Computed values

| formula | system | functional | remark | result |
|---|---|---|---|---|
| a-InGaO (In:Ga = 2:1) | In atom (bonded to 6 O at 2.08 to 2.36 Å) (the lower in coupling of 2 such), defect-free, quenched sample 4 | LAK on r²SCAN geometries | such values missed their lab check, which had only other elements; a learned potential made the glass | ¹¹⁵In C_Q -163 MHz |
| amorphous In-Zn oxide (In:Zn = 2:1) | In atom (bonded to 4 O; to 5 O without the defect; 2.31 Å from the defect) at an O vacancy (charge +2; the missing O was bonded to 3 In and 1 Zn; nearest metals In at 2.3 Å, In at 2.3 Å, In at 2.6 Å, Zn at 2.7 Å and In at 3.3 Å) | LAK on r²SCAN geometries | such values missed their lab check, which had only other elements; a learned potential made the glass; includes a lasting rearrangement of the glass | ¹¹⁵In C_Q 217 MHz |
| a-InZnO (In:Zn = 5:1) | In atom (bonded to 6 O; 3.87 Å from the defect) at an O vacancy (charge +2; the missing O was bonded to 3 In; nearest metals In at 1.9 Å, In at 2.0 Å, In at 2.2 Å, In at 3.7 Å and In at 3.9 Å) | r²SCAN | such values missed their lab check, which had only other elements; a learned potential made the glass | ¹¹⁵In C_Q -260 MHz; quadrupole asymmetry parameter η 0.33 |
| amorphous In-Ga oxide (In:Ga = 3:1) | In atom (bonded to 6 O at 2.10 to 2.33 Å), defect-free, quenched sample 7 | LAK on r²SCAN geometries | such values missed their lab check, which had only other elements; a learned potential made the glass | ¹¹⁵In C_Q 230 MHz |